Computed values

Ca$_{2}$Nb$_{5}$O$_{9}$ [P4/mmm], (201) facet
functional: r2SCAN
remark: perhaps lowered by a distortion
surface energy: 1.25 J/m²

N$_{2}$ScTi$_{2}$ [Immm], (103) facet
functional: RPBE
remark: on (103), next to Sc and Ti
barrier to splitting adsorbed N2 in RPBE: 0.64 eV
energy of N2's fragments side by side in RPBE: -1.46 eV

MgZn3S4 [P-43m], Sb on S's site
functional: the study of a defect (r2SCAN, against HSE06's band edges)
defect's formation energy in mid-gap, under the growth that favours it: 1.84 eV

ThCr2Si2-type Pd$_{2}$Sb$_{2}$Sr [I4/mmm], (102) facet
functional: r2SCAN
surface energy: 0.63 J/m²

B$_{3}$LaMgO$_{7}$ [Cmme]
functional: r2SCAN
density: 4.66 g/cm³
energy above competing phases: 1 meV/atom
cohesive energy: 6.69 eV/atom

HgMg$_{2}$Se$_{5}$Zn$_{2}$ [I$\bar{4}$m2]
functional: r2SCAN
energy of formation: -0.96 eV per atom

Mg$_{5}$S$_{4}$Se [I4/mmm]
functional: r2SCAN+rVV10
elongation of the equilibrium shape: 1
flatness of the equilibrium shape: 1.09
share of the equilibrium shape on its main form of face: 64 %
mean surface energy of the equilibrium shape: 0.559 J/m²
formation energy of a 5 nm particle: -1.549 eV per atom
sphericity of the equilibrium shape: 0.81

Al$_{2}$Cu$_{5}$Pt [P$\bar{4}$m2], neutral aluminum vacancy
functional: r2SCAN
change of the net moment by a vacancy: 0.00 μB